First-principles data

Task: estimate the GGA-PBEsol result for a (001) film of Au3Y2La3 (about 11 Å thick (on the ordered crystal's own axes), with Sc for the outermost Y).
Answer: mean distance to the nearest neighbour 2.897 Å, height between the outermost atoms 9.352 Å and distance from a replaced site to the nearest atom of the rest of the film 2.642 Å

Q: What does HSE give for CrCu2Na2Te4(010) surface in C2/m (4.0 Å film)?
A: The work function is 5.46 eV.

Task: estimate the r²SCAN+rVV10 result for VFeCo4B8 in C2/m.
Answer: net moment 0.19 μB per atom

Task: estimate the r²SCAN result for MoSnIn2O8 in Cmmm.
Answer: theoretical smallest direct gap 1.605 eV

Q: What does r²SCAN give for ordered Pt5Zn0.5Hg0.5Al2 in Immm?
A: The density is 16.09 g/cm³, the mean distance to the nearest neighbour is 2.662 Å, the lattice constant a is 7.536 Å, the lattice constant b is 7.965 Å, the lattice constant c is 7.993 Å and the mean distance from Zn to its 12 nearest neighbours is 2.759 Å.

Q: What does GGA-PBEsol give for CdNaRbTe2 in Cccm?
A: The energy of formation is -0.77 eV per atom.

Q: What does HSE give for a neutral silicon vacancy defect (VSi) (site 13 of 13) in ordered Sn0.1875Si0.8125 in Cm (48-atom cell)?
A: The theoretical gap between filled and empty levels is 0.000 eV.

Task: estimate the mBEEF result for a sheet of CrI3.
Answer: theoretical widest gap near the Fermi level 1.583 eV and theoretical gap between filled and empty levels 1.583 eV

Q: What does GGA-PBEsol give for a neutral germanium vacancy defect (VGe) (site 5 of 6) in Ge6S3SeTe2 in Pm (24-atom cell)?
A: The mean outward shift of the defect site's first shell of neighbours is 0.037 Å and the largest shift of a host atom is 0.407 Å.

Task: estimate the MVS result for neutral interstitial tin (Sn_i) in Sn2Ag2Mg2Sr in R-3m (28-atom cell).
Answer: density of states within about 0.4 eV of the Fermi level 0.227 states/eV per atom

Q: What does vdW-DF3-opt2 give for Ga2CuNi3Zr2(11-20) surface in P3m1 (10.2 Å film) (remark: doubtful: it includes the strain energy of another functional's geometry)?
A: The surface energy is 2.09 J/m².

Task: estimate the vdW-DF-cx result for BiCuO3(100) surface in Pnma (6.6 Å film).
Answer: work function 5.63 eV